[r2SCAN+rVV10] Ca2HfN2 (R-3m): net magnetization = 0.00 μ_B/atom
[r2SCAN+rVV10] RhTl (P6/mmm): net magnetization = 0.00 μ_B/atom
[r2SCAN meta-GGA] AlN2V (P63/mmc): net magnetization = 0.00 μ_B/atom
[r2SCAN+rVV10] Cs2Cu2GeO6Ti (P21/m): net magnetization = 0.00 μ_B/atom